Compound  Symmetry  Case  Method  Remark  Result
[110]-axis ATGB with a 34.3° tilt angle and (-6 6 5)/(1 -1 -3) boundary planes in CsCl-structure NiAl  -  -  r²SCAN  not checked against measurements; a lower structure may exist  GBE 1.17 J m⁻²
gas-phase dissociative electron attachment e⁻ + SeMe(CF3) → SeMe + CF3⁻  -  -  B2GP-PLYP-D3(BJ)//ωB97X-D3(BJ)  not checked against measurements  thermochemical reaction threshold ΔE(0 K) 1.01 eV
gaseous CH2CFCH2  -  -  ωB97M-V//ωB97X-D3(BJ)  not checked against measurements  first adiabatic ionization energy 8.47 eV
one Bi atom on free-standing monolayer 1T-PtS2 with one S vacancy in the upper face  -  -  HSE06+rVV10 on r2SCAN+rVV10 geometries  not checked against measurements; may not be converged  through-sheet diffusion barrier from above, starting at the landing site 3.29 eV; penetration barrier from below, relative to the landing site 1.54 eV
H/Si(110) (H-capped everywhere but the reacting site)  -  band of the Ge-Si stretch of SiH3 bonded to Ge (mixed with the motion of the slab's own bonds; one mode per cell) at the reacting site after the step SiH4(g) → SiH3* + H* (at two bonded surface atoms (bare Ge and bare Ge)), cell covering 1.3 square nanometres  GGA-PBEsol  not checked against measurements; the product may have lower forms  absolute IR intensity A per cell (E-field perpendicular to the surface) 0.0 km/mol
β-Si3N4  P63/m  interstitial C, charge 0, spin 1, about Cs symmetry  r2SCAN on HSE06 geometries  -  total spin population on the C atoms 0.11 electrons; total spin population on the N atoms 1.69 electrons; total spin population on the Si atoms 0.20 electrons
amorphous Ga-Zn oxide (Ga:Zn = 5:1)  -  O atom (neighbours Ga at 1.84 Å (which has 4 O), Ga at 1.91 Å (3 O), Ga at 2.00 Å (5 O); 3.38 Å from the defect) at an O vacancy holding one H (charge 0; as H on metal; the missing O was bonded to 3 Ga; nearest metals Ga at 1.8 Å, Ga at 2.0 Å, Ga at 2.1 Å, Ga at 3.2 Å and Ga at 3.4 Å)  LAK on r2SCAN geometries  not checked against measurements; a learned potential made the glass; it may ionize in a larger cell; this form is never the stable one in HSE06  ¹⁷O Fermi contact term -71.0 MHz; principal value of A(¹⁷O) with the smallest magnitude -61.9 MHz; principal value of A(¹⁷O) with the second-largest magnitude -62.6 MHz; ¹⁷O HFC tensor principal value of greatest magnitude -88.5 MHz
Zn at the Σ5 (001) twist grain boundary in fcc Cu  -  1 solute atom per 0.64 nm²  GGA-PBEsol  only its sign in r2SCAN was checked against measurements  change in ideal work of separation per segregant atom, Rice-Wang thermodynamic model, segregant at its most favourable site on either fracture surface (negative if embrittling) -0.16 eV